DFT results

compound & system & method & remark & result \\
\hline
bare TiO$_{2}$ anatase (101) surface & O atom (bonded to C, and to Ti of the surface; one of 2 alike) of intact adsorbed Mo(CO)6, adsorbed at an areal density of 0.86/nm² & HSE06 ΔSCF on r2SCAN+rVV10 geometries & its lab check passed, but had no case like this & BE(O 1s) relative to E$_{vac}$ of the surface prior to adsorption (single-line experimental calibration) 539.50 eV; E$_{B}$(O 1s) − E$_{B}$(substrate O 1s) 3.86 eV \\
a single Mn adatom on 4H-SiC(0001), with one H on each top Si atom & including any reaction with the surface & rev-vdW-DF2 & the same calculation in r2SCAN+rVV10 missed its lab check; it reacts with the surface, and a lower structure may well be missing & energy required to remove the adatom from the surface to vacuum as a free atom 0.76 eV \\